Simulation summary

1. bare Ru(0001) versus methylated amorphous SiO2 (SiOCH model) with 2.8 Si-CH3 per nm² and 1.4 OH per nm², initial uptake of dicarbonyl(cyclopentadienyl)(ethyl)ruthenium after the inhibitor bis(dimethylamino)dimethylsilane (100 Pa; a full layer wherever it stays), precursor at 10 Pa: transition-state theory on rev-vdW-DF2//r2SCAN+rVV10 (no better than guessing on published processes) (remark: this method missed its lab check on sticking probabilities; first steps on ideal surfaces, not a film's selectivity; one patch of a glass that a learned potential made; the slab may have a lower form; this approach missed its lab check on selectivity; uptake on Ru(0001) may be too high) lg of the substrate-to-substrate uptake rate ratio, Ru(0001) divided by SiOCH, T = 150 °C 7.0, lg of the substrate-to-substrate uptake rate ratio, Ru(0001) divided by SiOCH, T = 250 °C 4.8, lg of the substrate-to-substrate uptake rate ratio, Ru(0001) divided by SiOCH, T = 350 °C 3.7